With r²SCAN, we obtain for Mo2ReSnS8 [Pmm2] (Pmm2 atomic arrangement with 0% mixed pairs) (remark: doubtful: it includes the strain energy of another functional's geometry) a relative energy vs. the Pmm2 ordering with 57% heteroatomic pairs of -79.42 meV per atom.